Simulation summary

At the Boltzmann equation in r2SCAN+U level, wolframite WNiO4 shows a relative coherence contribution to the lattice thermal conductivity at 300 K (r2SCAN+U) of 3.2 % and a mean fractional phonon linewidth ⟨Γ/ω⟩ at T = 300 K from r²SCAN+U of 1.6 %.
At the Boltzmann equation in r2SCAN+U level, σ-Ni2P2O7 shows a relative coherence contribution to the lattice thermal conductivity at 300 K (r2SCAN+U) of 12.92 % and a mean fractional phonon linewidth ⟨Γ/ω⟩ at T = 300 K from r²SCAN+U of 3.2 %.
At the Boltzmann equation in r2SCAN+U level, NiCu2O2 (space group C2/c) shows a relative coherence contribution to the lattice thermal conductivity at 300 K (r2SCAN+U) of 3.83 % and a mean fractional phonon linewidth ⟨Γ/ω⟩ at T = 300 K from r²SCAN+U of 1.7 %.